binary-encounter-Bethe (BEB) theory on G0W0 levels//ωB97X-D3(BJ) gives gaseous Al(NCO)3 (name: tris(isocyanato)aluminium) (remark: not checked against measurements) a total electron impact ionisation cross-section at 100 eV of 15.6 Å², a total electron impact ionisation cross-section at 200 eV of 13.2 Å², a total electron impact ionisation cross-section at 500 eV of 8.14 Å² and a total electron impact ionisation cross-section at 1000 eV of 5.04 Å².
rev-vdW-DF2 predicts that the reaction Ru(acac)2(CO)2* → Ru(CH3C(O)CHC(CH2)O)(acac)(CO)2* + H* on Ru(10-11) (acac: acetylacetonate) (remark: this method puts whole depositions too far uphill) has an energy change of the surface reaction, each species adsorbed on its own of -0.89 eV.
HSE06 ΔSCF on r2SCAN+rVV10 geometries predicts that an O atom (in O2Ru; bonded to Ru) of reacted RuO4 (split into ClO2Ru (with Cl from the slab, on Si) and 2 × O (on Si)) on Cl-capped Si(111) with Cl bonded 1:1 to the top-layer Si atoms (0.87 nm⁻² coverage) (remark: its lab check passed, but had no case like this; other products may be lower; less sure, as electrons probably drifted into a level that the hole pulls down) has an O 1s BE (vs. E_vac of the adsorbate-free surface, one-point calibration to experiment) of 537.16 eV.
HSE06 gives Cl on C's site next to vanadium (V, which isn't a vacancy) on Si's site in 4H-SiC (P63mc) (4H polytype, charge 0, spin 1, on the quasi-cubic site of C and the quasi-cubic site of Si, about Cs symmetry) a total carbon spin population of 0.05 electrons, a total chlorine spin population of 0.03 electrons, a total silicon spin population of 0.10 electrons and a total vanadium spin population of 1.82 electrons.
HSE06 at r2SCAN's lattice predicts that a H_i-Sn_C pair in diamond (C) (defect charge +1, pseudo-C_3v configuration) has a d(H–C) at the defect of 1.038 Å.
RPBE//rev-vdW-DF2 gives the reaction Ru(CO)4* → Ru(CO)3* + CO* on Ru/Si-terminated CsCl-type RuSi(110) precovered with 10.3 H per nm² (supercell area of 0.97 nm²) (remark: the layer rearranges into a higher form than its reference, and a lower one may exist; only an estimate, as no saddle converged) a transition-state energy referenced to the vapour-phase reactant of -1.25 eV.
PBEsol predicts that ZB GaN containing 8.33% strontium and 8.33% silicon (cation basis) (0 GPa, Ga40Sr4Si4N48 quasirandom supercell, single configuration) (remark: not checked against measurements) has a total energy difference with respect to the wurtzite phase of -5.0 meV per formula unit.
PBEsol predicts that the tetragonal P42/nmc phase of ZrO2 with Mg on 3.12% of the cation sublattice, 1.56% of O sites vacant for charge compensation and a further 3.12% vacant without compensation (0 GPa, Zr31MgO61 quasirandom supercell, single configuration) (remark: the same calculation in r2SCAN+rVV10 missed its lab check) has a relative energy with respect to the ferroelectric Pca2_1 phase of 9.9 meV per formula unit.
PBEsol at r2SCAN's lattice gives a Be_i-B_Ga pair in Ga1 N1 (net charge 0, C1 with pseudo-Cs symmetry) a minimum B-N bond distance at the defect site of 1.443 Å and an interatomic distance d_Be–N from the defect Be, averaged over 2 adjacent N atoms of 1.653 Å.
RPBE-D3(0) on r2SCAN+rVV10 geometries predicts that one chlorine atom on suspended monolayer 1H-WSe2 with a single top-side selenium vacancy (remark: barely checked against measurements) has an adsorption energy E_ads at the most favourable site (referenced to the free atom, positive means bound) of 2.56 eV, an energy relative to ½ Cl2, at its deepest site of -1.26 eV and a relative stability vs an adatom on the pristine sheet at the deepest site (negative = more stable) of -1.50 eV.
HSE06 predicts that the Cr_In defect in ordered In0.25Al0.75P (P-43m, cubic) (ordered phase of the alloy) has a minimum Cr–P interatomic distance in charge state +1 of 2.34 Å, an off-centre displacement of the Cr atom at charge +1 of 0.02 Å, a minimum Cr–P interatomic distance in charge state 0 of 2.39 Å, an off-centre displacement of the Cr atom at charge 0 of 0.09 Å, a minimum Cr–P interatomic distance in charge state -1 of 2.43 Å and an off-centre displacement of the Cr atom at charge -1 of 0.00 Å.
DD-PBE0 on HSE06 geometries predicts that a V_N-Si_Al pair in Al1 N1 (charge -3, spin 1/2, about Cs symmetry, nucleus: Al with 3 N at 1.91 to 1.93 Å and 1 Si at 2.33 Å, 2.33 Å from the atom with the most spin, mean of 2 alike) has a quadrupole coupling constant CQ(²⁷Al) of -7.21 MHz and a N↑ − N↓ in the atom's Voronoi cell of 0.102 electrons.
rev-vdW-DF2//r2SCAN+rVV10 gives the removal of one surface atom as GeCl3(g) on Ge(111):Cl (one Cl atop each top-layer Ge atom) at an added Cl coverage of 6.4 per nm² (1.25 nm² supercell) (remark: not checked against measurements; a rebuilt layer, which a real surface needn't reach; an upper bound) a minimum removal energy over the sites sampled, any ligands coming from the surface of 2.02 eV.
r2SCAN+rVV10 gives the reaction O-WCl4* + BH3 → O-WHCl3* + BH2Cl (ligand swap with a co-reactant; following O-H* + WCl5 → O-WCl4* + HCl; the grafted W is bonded to one O and one OH of the surface) on α-cristobalite SiO2(101) with 4.9 single Si-OH groups per nm² (1.63 nm² supercell) (remark: not checked against measurements; a lower path may exist) an Ea from the adsorbed state of 0.83 eV, a ΔETS with reactants at infinite separation as reference of -0.15 eV, a reverse barrier (from the adsorbed state) of 0.67 eV and a maximum uphill energy along the full pathway through desorption, from any state to any later one of 1.13 eV.
r2SCAN ΔSCF predicts that a H_i-Sr_Hf pair in ordered Hf0.5Zr0.5O2 (Pc, monoclinic) (polar orthorhombic phase, Hf and Zr in alternate (001) planes, charge -3, atom: O with 2 Zr at 2.04 to 2.23 Å, 1 Hf at 2.12 Å, 1 Sr at 2.36 Å and 2 O at 2.38 to 2.39 Å, 2.3 Å from the defect) (remark: such values missed their lab check) has an O 1s core-level shift relative to the same site in the perfect crystal of -0.64 eV, an O 1s core-level binding energy shift relative to the average over O sites in the perfect crystal of -0.86 eV, an O 1s initial-state CLS vs. the equivalent site in defect-free bulk of -0.62 eV and a final-state contribution to the O 1s core-level shift relative to the same site in the perfect crystal of -0.02 eV.
HSE06 predicts that the Ni_Hf defect in zircon-type HfSiO4 (charge -2, S = 1, approximately C2v symmetry) has a total hafnium spin population of 0.00 electrons, a total nickel spin population of 1.81 electrons, a total oxygen spin population of 0.18 electrons and a total silicon spin population of 0.01 electrons.
HISS predicts that Sb on Zr's site in monoclinic ZrO2 (P21/c) (net spin 0 μB at charge +1 and 1 μB at charge 0) (remark: one charge is never the lowest (negative U); the host also self-traps holes; such values missed their lab check) has an emission FWHM at 0 K for hole capture in charge state 0 of 0.61 eV.
B3LYP-D4/C-PCM gives the first transition state in the aqueous oxidation of the Si-Ge bond of SiH2(OH)-GeH3 (a cluster model of SiGe) by H2O2 with HF (3 further explicit waters, etchant at 1 mol/L, its parts already together, multistep oxidation; at this point: Si-O forms and 5 H transfers) a Si–Ge distance to the leaving group of 2.394 Å, an imaginary-mode frequency νi (magnitude) of 379 1/cm, an internuclear distance of the nascent Si–O bond of 2.271 Å and an angle between the forming bond and the leaving-group bond of 88 degrees.
HISS gives the V_Ti defect in antiferrodistortive SrTiO3 (net magnetization 0 μB (q = -2), 1 μB (q = -3), metastable geometry for q = -2) (remark: one charge is never the lowest (negative U); one vibration describes it poorly; depends on the cell's size; may include a distortion of the host itself; from an extrapolated curve; such barriers missed their lab check, and real ones can be far lower) an electron capture barrier Eb (classical, CCD, initial charge state q = -2) of 0.45 eV, a non-radiative electron-capture barrier by Marcus theory, starting from charge state -2 of 0.27 eV and a hole capture barrier from Marcus theory (initial charge state -3) of 0.29 eV.
r2SCAN ΔSCF on r2SCAN+rVV10 geometries gives an F atom (in C5HF6O2; bonded to C, and to Hf of the surface) of reacted hexafluoroacetylacetone (enol) (split into C5HF6O2 (on Hf and O) and H (on O)) on pristine monoclinic HfO2(001) (0.95 nm⁻² coverage) (remark: its lab check passed, but had no case like this; the surface is metastable, as it has a lower form; other products may be lower) a F 1s BE (vs. E_vac of the adsorbate-free surface, one-point calibration to experiment) of 693.21 eV.
r2SCAN predicts that a Ga atom (bonded to 4 O; 3.58 Å from the defect) at an O vacancy (charge +2; the missing O was bonded to 2 Ga and 1 Zn; nearest metals Ga at 2.1 Å, Ga at 2.4 Å, Ga at 2.8 Å, Ga at 3.0 Å and Zn at 3.2 Å) in amorphous multicomponent oxide with In, Ga and Zn cations in a mole ratio of 1:4:1 (remark: such values missed their lab check; a learned potential made the glass) has a ⁷¹Ga QCC (C_Q) of 17.1 MHz and an electric-field-gradient (EFG) asymmetry η of 0.87.
PBEsol (partly with r2SCAN force constants) + T-matrix and Boltzmann transport predicts that the O_Sb defect in Ga1 Sb1 (off-centre O configuration, q = -1, n_def = 1 × 10^20 cm^-3, phonon–electron scattering omitted) (remark: the same calculation in r2SCAN missed its lab check on dopants that give free carriers; the defect's scattering is probably a little low; from a small supercell, whose images affect the defect strongly; the host's gap nearly or wholly closes in this functional; sensitive to a small gap between the defect's levels) has a lattice thermal conductivity κL at 200 K of 12.5 W m⁻¹ K⁻¹, a lattice thermal conductivity κL at 400 K of 7.93 W m⁻¹ K⁻¹ and a lattice thermal conductivity κL at 600 K of 5.85 W m⁻¹ K⁻¹.
RPBE//rev-vdW-DF2 predicts that H2 adsorbed on Rh(111) precovered with 11.9 F per nm² (1.01 nm² cell) (remark: the same calculation in rev-vdW-DF2 missed its lab check on clean surfaces; it may split as it lands) has a ΔΔE_ads vs. clean surface (positive = weaker binding) of 0.27 eV.
HSE06 on r2SCAN geometries predicts that an O atom (bonded to 4 In at 2.07 to 2.24 Å) in amorphous indium-zinc oxide (2:1 In:Zn) (undefected host, quenched structure no. 4) (remark: such values missed their lab check; a learned potential made the glass) has a C_Q (e²qQ/h) of ¹⁷O of 2.09 MHz.